{"formula": "potassium carbonate", "sg": "P6_3/mmc", "xc": "DFT (r2SCAN)", "calculated direct band gap [eV]": 4.078}